Simulation summary

TaCl5 adsorbate on dimerized Si0.5Ge0.5(100), 2×1 reconstruction, every dimer atom carrying exactly one H (coverage 0.82 per nm², intact) was studied in rev-vdW-DF2//r2SCAN+rVV10 (remark: not checked against measurements; one random arrangement of the alloy), where its adsorption energy (negative if bound) equals -0.76 eV.

Within PBE0-D3(BJ)//ωB97X-D3(BJ), the gas-phase ion-pair formation e⁻ + ZnEt(NEtMe) → Zn(NEtMe)⁻ + C2H5⁺ + e⁻ (remark: not checked against measurements) is found to have a thermochemical threshold energy at 0 K of 9.74 eV.

Within rev-vdW-DF2//r2SCAN+rVV10, the reaction Mo(PhEt)2 → Mo(PhEt)* + PhEt* (Mo(PhEt)2 = bis(ethylbenzene)molybdenum) at a full inhibitor layer of butanethiol (bound by BuSH → C4H9S* + ½ H2; 5.9 per nm²), less one molecule per cell, on bare Mo(110) surface (1.54 nm² cell) (remark: not checked against measurements; a structure isn't fully relaxed; from a constrained structure, not a true saddle; the inhibitors move aside, over an unknown barrier) is found to have a transition-state energy (relative to the separated reactants) of 8.17 eV and a shift of the transition-state energy by the inhibitor (inhibited less uninhibited surface, each at its best site) of 11.07 eV.

Within PBEsol on HSE06 geometries, the point defect F(i) in InGaZnO4 (P2/m) (Ga and Zn ordered in rows, charge +2, spin 3/2, about Cs symmetry, nucleus: F with 1 Ga at 1.92 Å and 2 Zn at 1.99 to 2.00 Å, part of the defect, 4.45 Å from the atom with the most spin) (remark: in a test radical the isotropic part was over 25% off the all-electron value) is found to have an isotropic ¹⁹F hyperfine coupling a of -7.73 MHz and an axial ¹⁹F hyperfine coupling b (A∥ = a + 2b) of -15.3 MHz.

The reaction Zr(NMe2)4 → C8H23N4Zr* + H* (by C-H scission, on the surface's metal atoms; Zr(NMe2)4 = tetrakis(dimethylamido)zirconium) at a full inhibitor layer of acetic acid (bound by AcOH → C2H3O2* + ½ H2; 5.6 per nm²) on bare TiN(100) (1.78 nm² cell, gas at 10 Pa) was studied in transition-state theory on rev-vdW-DF2//r2SCAN+rVV10 (remark: not checked against measurements; from a constrained structure, not a true saddle; its electronic state is in doubt; with estimated vibrations), where its log10 of the rate constant of the reaction from the adsorbed state in s⁻¹ (250 °C) equals -20.7.

Within RPBE ΔSCF on r2SCAN+rVV10 geometries, a surface Ni atom (bonded to 6 Al and 4 Ni, and to C of the adsorbate; level with the adsorbate-free surface's top heavy atom) beside reacted Mo(CO)6 (split into C5MoO5 (on Al and Ni) and CO (on Ni)) on bare NiAl(110) surface (coverage 1.08 per nm²) (remark: its lab check passed, but had no case like this; other products may be lower) is found to have a core-level Ni 2p3/2 binding energy (from the Fermi level, calibrated to one measured line) of 853.70 eV and a core-level Ni 2p3/2 binding-energy shift (relative to the substrate's own line) of 0.83 eV.

Within r2SCAN-D4//ωB97X-D3(BJ), the gas-phase dissociative ionization e⁻ + SnMe3(Me-amd) → SnMe2(Me-amd) + CH3⁺ + 2 e⁻ (Me-amd: N,N'-dimethylacetamidinato) (remark: not checked against measurements) is found to have a thermochemical threshold energy at 0 K of 12.71 eV.

Within r2SCAN with HSE06 band edges, interstitial B in alpha-AlF3 (R-3c) (in the growth that favours it most, with chemical potentials relative to the elements of 0 eV for B) (remark: a lower state may be missing; an unsure finite-size correction; not checked against measurements) is found to have a formation energy with Fermi level at valence band top (charge +3) of -10.79 eV, a formation energy with Fermi level at valence band top (charge +2) of -5.38 eV and a formation energy with Fermi level at valence band top (charge -3) of 35.18 eV.

the isolated neutral Hf–Ir diatomic system (lowest electronic state found, spin-unrestricted) was studied in scalar-relativistic LDA (remark: unlike r2SCAN's), where its net number of unpaired spins (0.6 Å apart) equals 3 and its net number of unpaired spins (0.9 Å apart) equals 1.

Within r2SCAN + T-matrix and Boltzmann transport, a vacancy on O's site in wurtzite ZnO (P63mc) (neutral, 1e20 defects/cm³, averaged over directions) (remark: this method missed its lab check; a lower structure may have been missed; this charge state may not be the stable one) is found to have a reduction of the lattice thermal conductivity at 300 K of 31 % and an added thermal resistivity at 300 K of 9.2 m K/kW.

An isolated [0001] wire in vacuum, 1.33 nm in diameter, of WC (P-6m2) (38 atoms per repeat, as W19C19) was studied in RPBE on rescaled r2SCAN geometries (remark: partly reconstructed from the ideal cut; functionals differ widely on its moments), where its largest atomic magnetic moment equals 0.00 μB.

Within transition-state theory on r2SCAN+rVV10, the reaction GaCl3(g) → GaCl2* + Cl* (dissociative adsorption) at the two atoms of one dimer (bare Ge and bare Ge) on otherwise chlorine-terminated Ge(001) 2x1 surface (2.56 nm² cell) (remark: this method missed its lab check on barriers; a higher saddle may lie on the way; a lower path may exist; the saddle covers only a later part of the step) is found to have a log10 of the rate constant of crossing the barrier in s⁻¹ (from the start of the path, 300 °C) of 12.1, a log10 of the rate constant of crossing the barrier in s⁻¹ (from the start of the path, 400 °C) of 12.2 and a log10 of the rate constant of crossing the barrier in s⁻¹ (from the start of the path, 500 °C) of 12.2.

Within HSE06 on r2SCAN geometries, Sb-doped Si (Fd-3m, 7.7×10²⁰ cm⁻³, 1.56 at.% substitutional Sb) (periodic array of neutral dopants, at the undoped r2SCAN lattice, no spin-orbit coupling) (remark: not checked against measurements) is found to have a band velocity relative to the undoped band's (corrected for the array's band folding, at the Fermi surface) of 1.01, a spectral weight kept by the unfolded band (at the Fermi surface) of 91 %, a share of the band on Sb (at the Fermi surface) of 5.8 % and a share of the band on the replaced atom before doping (at the Fermi surface) of 1.6 %.

Within r2SCAN on r2SCAN+rVV10 geometries, the adsorbed product of the step Ru(dmbd)(CO)3 → Ru(dmbd)(CO)2* + CO* (dmbd = 2,3-dimethylbutadiene) on Ru(0001) with a quarter monolayer of atomic oxygen adsorbed at hcp hollows in a (2×2) arrangement (coverage 0.99 per nm²) (remark: the product may have lower forms) is found to have a work function with the adsorbate of 4.51 eV.

A Mo atom (in C5MoO5; bonded to 5 C and O, and to 2 Al of the surface) of reacted Mo(CO)6 (split into C5MoO5 (on Al and Ru) and CO (on Al and Ru)) on bare RuAl(110) (coverage 1.00 per nm²) was studied in RPBE ΔSCF on r2SCAN+rVV10 geometries (remark: not checked against measurements; other products may be lower; less sure for a transition metal in a compound), where its core-level Mo 3d5/2 binding-energy shift (relative to Mo bonded to 6 C in gaseous hexacarbonylmolybdenum, after adding the adsorbate-free surface's work function) equals -2.62 eV.

BaZn5 (Cmcm) (r2SCAN structure, axes c < b < a) was studied in r2SCAN + spin-orbit coupling, where its ballistic conductance per area (across the (001) plane) equals 0.441 ×10¹⁵ S/m², its ballistic conductance per area (across the (100) plane) equals 0.323 ×10¹⁵ S/m², its ballistic conductance per area (across the (010) plane) equals 0.372 ×10¹⁵ S/m², its ballistic conductance per area (across the (110) plane) equals 0.353 ×10¹⁵ S/m², its ballistic conductance per area (across the (101) plane) equals 0.425 ×10¹⁵ S/m² and its ballistic conductance per area (across the (011) plane) equals 0.425 ×10¹⁵ S/m².